* ThRhP(10-12) [P63/mmc, no. 194]: PET-MAD, on structures that it relaxed and DFT didn't (remark: on (10−12), nearest to Rh) MLIP energy of adjacent coadsorbed CH4 fragments (MLIP-relaxed structures) -0.56 eV
* ZrIrZn(210) [Pnma, no. 62]: PET-MAD, on structures that it relaxed and DFT didn't (remark: on (210), nearest to Ir) MLIP energy of adjacent coadsorbed CH4 fragments (MLIP-relaxed structures) -0.64 eV